AlIn2P3 (#182) / PBEsol / density of electronic states g(E) within roughly 0.4 eV on either side of the Fermi level 0.335 states/eV per atom / highest zone-center phonon frequency of the computed cell 298.9 cm^-1
In2GaAlSb4 (P-4m2) / LDA (remark: without LO-TO splitting) / maximum zone-center phonon frequency (no LO-TO splitting) 315 cm^-1
SrCdZnSi2 (#119) / SCAN / formation energy per atom -0.2 eV/atom
TaCoSi (#63) / BLYP / calculated E_g 0.0 eV
ZnYAl4 (#71) / SevenNet-l3i5 (machine-learned potential) / G_H 29.22 GPa / Young's modulus (Voigt–Reuss–Hill average) 77.49 GPa / ν_H 0.326 / polycrystalline longitudinal sound velocity 5.462 km s⁻¹ / transverse acoustic velocity v_T in polycrystalline form 2.774 km s⁻¹ / θ_D from elastic constants 346.2 K
MgPtZnIn (#216) / PET-OMAD-S (machine-learned potential) / formation energy per atom -0.4 eV/atom
Mg5CdS2Se2Te2 (P1), on the lattice of Mg5ZnS2Se2Te2 / HSE06 / average nearest-neighbor distance 2.510 Å / average Cd-site bond length (4 nearest neighbors) 2.634 Å
Na3InI2Cl4 (P-1), +2% biaxial strain in the (001) plane / HSE06 / calculated E_g 3.1 eV
Sc2AlN3 (#139) / PET-MAD-S 1.6+D3(BJ) (machine-learned potential) / minimum optical phonon frequency ω_min at the Γ point (imaginary modes negative) 121.8 cm^-1
V3Ag2 (#69) / N12 / density of electronic states g(E) within roughly 0.4 eV on either side of the Fermi level 0.898 states/eV per atom
CdZn3STe3 (#160) / TPSSh / calculated E_g 1.6 eV
Si3C (#44), -1.5% biaxial strain in the (001) plane / CHGNet 0.3.0 (machine-learned potential) / minimum optical phonon frequency ω_min at the Γ point (imaginary modes negative) -44.74 cm^-1
RhCu2Al3 (#164) / PBEsol / resistivity–mean free path product in the basal plane 10.75 10⁻¹⁶ Ω m² / ρλ along the c-axis 16.60 10⁻¹⁶ Ω m² / ν_H 0.323 / polycrystalline longitudinal sound velocity 6.058 km s⁻¹ / transverse acoustic velocity v_T in polycrystalline form 3.098 km s⁻¹ / θ_D from elastic constants 439.6 K
Ru3Zn (I4/mmm) / r²SCAN / cell volume per atom 13 Å^3/atom
LuAlSi (I41md) / r²SCAN / calculated E_g 0.0 eV
MgSr2Al7 (#115) / r2SCAN+D3(BJ)-ATM (remark: doubtful) / density of electronic states g(E) within roughly 0.2 eV on either side of the Fermi level 0.233 states/eV per atom
CaMgAgAuGa (#20) / r²SCAN / D_calc 6.827 g/cm^3 / average nearest-neighbor distance 2.796 Å / a 5.898 Å / b 12.27 Å / cell parameter along the c axis 5.903 Å / average Ga-site bond length (8 nearest neighbors) 2.822 Å
ordered BaSe0.25Te0.75 (#47) / PBEsol / calculated direct band gap 1.481 eV
Sc5Cr (#65) / PBEsol (remark: not the ground state) / compression modulus 62 GPa
PNO (#9) / LDA / minimum optical phonon frequency ω_min at the Γ point (imaginary modes negative) 238.4 cm^-1
TaMnIrAl (F-43m), -0.75% uniaxial strain along [111] / MACE-MPA-0 (machine-learned potential) / cell volume per atom 14 Å^3/atom
ZrTaTi2Si4 (#6) / HSE06 / density of electronic states g(E) within roughly 0.2 eV on either side of the Fermi level 0.388 states/eV per atom
ZrPdGa (Cm) / HISS / calculated E_g 0.0 eV
BaSbAs (#11) / LDA / cell volume per atom 31 Å^3/atom
Sr4ZnIn (#123) / r²SCAN / cell volume per atom 39 Å^3/atom
Ga2Al5P7 (R3m) / r²SCAN / D_calc 2.845 g/cm^3 / average nearest-neighbor distance 2.368 Å / a 3.869 Å / cell parameter along the c axis 66.33 Å / average P-site bond length (4 nearest neighbors) 2.369 Å
Cs2KRbTe2 (#115) / r²SCAN / formation energy per atom -1.2 eV/atom
BaSr3S4 (P4/mmm) / PBEsol (remark: without LO-TO splitting) / maximum zone-center phonon frequency (no LO-TO splitting) 252 cm^-1
AgCu5 (P4/mmm), -1.5% uniaxial strain along [110] / HSE06 / calculated E_g 0.0 eV
CdSiP2 (#122), at 2 GPa / GW (G₀W₀@HSE06) / calculated E_g 2.0 eV [experiment: CdSiP2 (chalcopyrite, I-42d) at ambient pressure: band gap = 2.2 eV (298 K)]
Mg2ScSn (P4/mmm), at 4 GPa / HSE06 / density of electronic states g(E) within roughly 0.2 eV on either side of the Fermi level 0.282 states/eV per atom / avg. Fermi velocity v_F 8.165 10⁵ m/s
Cu2Co (#164) / PBEsol+DMFT / largest long-lived d-shell local moment in the paramagnetic state 1.044 Bohr magnetons / highest instantaneous on-site magnetic moment of the d electrons 1.633 Bohr magnetons / QP mass enhancement 3.030